DFT results

formula & symmetry & theory & ⟨d⟩ from the C site to its 4 NNs [Å] \\
\hline
Ge$_3$C & C2/m, No. 12 & GGA-PBEsol & 1.871 \\